With GGA-PBEsol, we obtain for monoclinic NbAsP in Cm a mean separation ⟨d⟩ between niobium and its 11 closest neighbors of 2.789 Å.